Computed values

r2SCAN+rVV10 gives the band of the Hf-F stretch of F bonded to Hf and Mo (mixed with the skeletal bend at Mo bonded to five F and two O; Hf-O stretch of OH bonded to two Hf; the lower in wavenumber of 2 such; one mode per cell) at the reacting site before the step O-MoF5* + H2O → O-MoF4(OH)* + HF (earlier: MoF6 binds at O-H and loses F as HF) on hydroxylated (-111) face of monoclinic-phase HfO2 with singly coordinated OH at 2.3 nm⁻² and bridging OH at 2.3 nm⁻² (1.3 nm² per periodic cell) (remark: other bonds also changed, which the equation doesn't show; less sure, as it couples to atoms that were held) a share of the named motion in the band of 39 %.

PBEsol on HSE06 geometries predicts that the V_As-B_Ga associate in cubic GaAs (charge 0, spin 1/2, about Cs symmetry, nucleus: Ga with 4 As at 2.45 to 2.49 Å, 3.92 Å from the atom with the most spin, mean of 2 alike) (remark: this charge is never the stable one) has a net spin on the atom (in its Voronoi cell) of 0.006 electrons.

r2SCAN on r2SCAN+rVV10 geometries predicts that a C atom (in C7H11NZr; bonded to H, 2 C and Zr; one of 5 alike) of the adsorbed product of the step O-H* + O-Zr(C5H5)(NMe2)2* → (O)2Zr(C5H5)(NMe2)* + HNMe2 (earlier: ZrCp(NMe2)3 binds at O-H and loses NMe2 as HNMe2) on hydroxylated α-Al2O3(0001), with 15.3 bridging OH per nm² (coverage 0.73 per nm²) (remark: the product may have lower forms) has a Bader charge of C (ground state) of -0.25 e, a Bader charge of C (with the core hole, counting its charge) of -1.28 e, an adsorbate's gain of Bader electrons with the core hole (which overstates the charge transfer) of 0.19 and a range of the initial-state C 1s shifts over the like atoms (highest less lowest) of 0.13 eV.

DD-PBE0 on HSE06 geometries predicts that Cu_Si in 3C-SiC (F-43m) (3C polytype, charge +1, spin 1, about C3v symmetry, nucleus: Cu with 4 C at 2.00 to 2.03 Å, part of the defect and with the most spin) has a net spin on the atom (in its Voronoi cell) of 0.407 electrons.

r2SCAN on HSE06 geometries predicts that C on O's site next to W on Hf's site in HfZrO4 (Pc) (polar orthorhombic phase, Hf and Zr in alternate (001) planes, charge -1, spin 1/2, on the O site with 1 Hf and 2 Zr at a mean 2.11 Å, about C1 symmetry, nucleus: Zr with 7 O at 2.04 to 2.24 Å, 3.41 Å from the atom with the most spin) (remark: hardly checked against measurements for such a metal; the isotropic part lacks core polarization; in a test radical the isotropic part was over 25% off the all-electron value) has an axial ⁹¹Zr hyperfine coupling b (A∥ = a + 2b) of 0.63 MHz.

transition-state theory on HSE06-D3(BJ)//r2SCAN+rVV10 predicts that the reaction O-Al(OH)(OiPr)* + H2O → O-Al(OH)2* + iPrOH (co-reactant's ligand exchange; following O-H* + AlMe2(OiPr) → O-AlMe(OiPr)* + CH4 and then O-AlMe(OiPr)* + H2O → O-Al(OH)(OiPr)* + CH4; the grafted Al is bonded to one O and one OH of the surface) on (101) face of α-cristobalite (SiO2) bearing 4.9 single silanols (≡Si–OH) per square nanometre (A_cell = 1.63 nm²) (remark: r2SCAN+rVV10 missed its lab check on barriers; the products lie above the transition state) has a log10 of the rate constant of crossing the barrier in s⁻¹ (from the adsorbed state, 100 °C) of 9.6, a log10 of the rate constant of crossing the barrier in s⁻¹ (from the adsorbed state, 200 °C) of 10.3, a log10 of the rate constant of crossing the barrier in s⁻¹ (from the adsorbed state, 300 °C) of 10.7 and a log10 of the rate constant of crossing the barrier in s⁻¹ (from the adsorbed state, 400 °C) of 11.0.

rev-vdW-DF2 predicts that CH2CH2OH adsorbed on an Ir(111) slab already carrying 2.5 Me-amd per nm² (1.61 nm² cell, Me-amd: N,N'-dimethylacetamidinate) has a shortest bond from adsorbate C to surface Ir of 2.12 Å, a longest C-H bond length within the adsorbate of 1.11 Å, a C-C bond length within the adsorbate of 1.51 Å, a C-O bond length within the adsorbate of 1.46 Å and a O-H bond length within the adsorbate of 0.99 Å.

rev-vdW-DF2 predicts that the RuCl2 + H → RuCl + HCl reaction with all species adsorbed on Al/Ru-terminated RuAl(110) (remark: the barrier may be too low, as DFT didn't follow the whole path; the saddle is mainly another motion than the bond's breaking) has a Ru-Cl distance in the transition state (breaking bond) of 3.80 Å, a Cl-H distance in the transition state (forming bond) of 1.31 Å, a magnitude of the transition state's imaginary frequency (rigid slab) of 125 cm-1, a net Bader charge on the adsorbate in the transition state of -0.76 e and a zero-point correction to the forward barrier of -0.01 eV.

r2SCAN-D4//ωB97X-D3(BJ) predicts that SnCl2I2 + HI → SnClI3 + HCl (gas-phase protonolysis) has a reaction enthalpy at 298 K of -19.7 kJ/mol.

PBEsol (partly with r2SCAN force constants) + T-matrix and Boltzmann transport predicts that B_Se in zincblende ZnSe (q = -1, 2 unpaired spins, without phonon-carrier scattering) (remark: the same calculation in r2SCAN missed its lab check on dopants that give free carriers; the defect's scattering is probably a little low; leaves out scattering by the defect's spin or reorientation; from a small supercell, whose images affect the defect strongly) has a threshold defect concentration (lowering the lattice thermal conductivity at 300 K by 10%) of 3e+19 cm⁻³ and a threshold defect concentration (lowering the lattice thermal conductivity at 300 K by 50%) of 4.2e+20 cm⁻³.

HSE gives Ca-doped monoclinic Hf0.75Zr0.25O2 (P21/c) with Ca on 6.25% of cation sites and charge-compensating vacancies on 3.12% of O sites (σ = 0, single SQS configuration, Hf23Zr7Ca2O62) (remark: not checked against measurements) a calculated band gap (counting any defect levels) of 5.37 eV.

DD-RSH-CAM predicts that Pd_i in zincblende InSb (remark: a lower state may be missing; a further charge may be stable; this method missed its lab check) has an only stable charge of 0.00 e.

HSE06 on r2SCAN+rVV10 geometries predicts that layered hexagonal (held flat) AlN with Mg on 16.7% of the cation sites and Si on 16.7% of the cation sites (clamped to the wurtzite phase's (0001) plane at +1% biaxial strain, one quasi-random Al32Mg8Si8N48 cell) (remark: not checked against measurements) has an energy relative to the wurtzite film of 364.2 meV per formula unit.

HSE06//r2SCAN+rVV10 gives the removal of one surface atom as H2O(g) on rutile-type GeO2(110) slab with 3.7 HBr per nm² adsorbed on its originally bare surface (1.07 nm² slab cell) (remark: not checked against measurements; an upper bound; sensitive to the slab's thickness) a removal energy (at the easiest site found, with any ligands taken from the surface) of 3.02 eV.

r²SCAN predicts that (10-10) cleavage with V replacing Ta atoms at the fracture plane in hexagonal TaN (P-6m2) (WC structure type, 2.95 V/nm² = 1 per 4 primitive 2D cells, no net cell charge, interplanar spacing at the cut 1.70 Å, terminations N and Ta on the two faces) (remark: r2SCAN probably overstates the clean faces' magnetism) has a rigid separation energy (at a rigid opening of 0.25 Å) of 0.677 J/m², a rigid separation energy (at a rigid opening of 0.45 Å) of 1.749 J/m², a rigid separation energy (at a rigid opening of 0.52 Å) of 2.159 J/m², a rigid separation energy (at a rigid opening of 0.65 Å) of 2.912 J/m², a rigid separation energy (at a rigid opening of 0.9 Å) of 4.131 J/m² and a rigid separation energy (at a rigid opening of 1.4 Å) of 5.563 J/m².

rev-vdW-DF2 predicts that an ordered monolayer of the sulfonic acid C6H6O3S (R-SO3H → RSO3* + ½ H2, R = phenyl) on pristine Ta(110) (remark: not checked against measurements; a small difference, which magnifies errors; at one density or more, a ring has leant over, and binds through its carbons) has a reaction energy per added molecule (on going from 3.72 to 4.35 per nm², negative if favourable) of 1.4 eV.